rev-vdW-DF2 gives atomic Ir adsorbed on Al/Ir-terminated IrAl(110) precovered with 4.9 AlCl per nm² (1.02 nm² cell) (remark: the layer rearranges into a higher form than its reference, and a lower one may exist) a nearest surface Al distance from adsorbate Ir of 2.48 Å and a shortest iridium-iridium bond from adsorbate to surface of 2.82 Å.